DFT results

Within r²SCAN+rVV10, AlB3N2P2 (space group #8) is found to have a calculated band-gap energy of 1.0 eV.

In8SeSTe6 (space group #35) (uniaxially strained by +1% along [001]) was studied in PBE0, where its calculated band-gap energy equals 1.2 eV.

Within HSE06@PBE, Cd2SSe (space group #8) is found to have a calculated band-gap energy of 1.6 eV.

NbTiV2O8 (space group #6) was studied in RPBE, where its calculated band-gap energy equals 0.0 eV.

GaAlBi2 (space group #115) (uniaxially strained by +2% along [001]) was studied in DFT-LDA, where its calculated band-gap energy equals 0.0 eV.

GePb3 (space group #115) (under 1 GPa) was studied in DFT (PBE), where its calculated band-gap energy equals 0.0 eV.

Within DFT (PBEsol), tantalum pentoxide (space group #12) (uniaxially strained by -1.6% along [010]) is found to have a calculated band-gap energy of 3.2 eV. In the lab, unstrained Ta2O5 (phase not stated) shows a band gap of 4.0 eV.

Within DFT (PBEsol), Rb2SnAs2 (space group Ibam) is found to have a calculated band-gap energy of 0.7 eV.